| Crystal | Symmetry | Case | Theory | Remark | Result | lab value |
|---|---|---|---|---|---|---|
| Ba2PbTiO6 | Fm-3m | - | DFT-PBEsol | doubtful | direction-averaged hole mass mh (harmonic mean) 1.120 m_e | - |
| Na2ZnSe2 | Ibam | - | DFT (LDA) | - | direction-averaged hole mass mh (harmonic mean) 0.478 m_e | - |
| BaPbSn2O6 | P4/nbm | - | DFT-PBE | - | direction-averaged hole mass mh (harmonic mean) 0.962 m_e; relative energy E_rel (reference: I-42m ordering) 5.195 meV/atom | - |
| Pb2ZrTiO6 | Amm2 | (001) in-plane biaxial strain of +1.5% | DFT-PBE | - | direction-averaged hole mass mh (harmonic mean) 0.589 m_e | - |
| Li2TeO3 | Cc | - | WC | doubtful | direction-averaged hole mass mh (harmonic mean) 2.133 m_e | - |
| Y2HfGeO7 | Cm | under 5 GPa pressure | DFT-PBE | doubtful | direction-averaged hole mass mh (harmonic mean) 7.981 m_e | - |
| MgZnO2 | Pmn21 | +3% [010] uniaxial strain | mBJ | doubtful | direction-averaged hole mass mh (harmonic mean) 1.348 m_e | - |
| LaYO3 | P3m1 | - | DFT-PBEsol | doubtful | direction-averaged hole mass mh (harmonic mean) 3.903 m_e | - |
| InGaN2 | P3m1 | -0.75% [1-100] uniaxial strain | DFT-PBEsol | doubtful: the gap is so narrow that the bands may be inverted | direction-averaged hole mass mh (harmonic mean) 0.143 m_e | - |
| In2Ga3AlN6 | Pm | - | DFT-PBE | - | direction-averaged hole mass mh (harmonic mean) 0.283 m_e | - |
| Li2TaNbO6 | R3 | -2.25% biaxial strain in the (11-20) plane | vdW-DF-cx | doubtful | direction-averaged hole mass mh (harmonic mean) 2.124 m_e | - |
| TiO2 | Fm-3m | on the lattice of ZrO2 | DFT-r2SCAN | - | direction-averaged hole mass mh (harmonic mean) 0.575 m_e | unstrained TiO2 (anatase, I41/amd): hole mass = 0.8 m_e |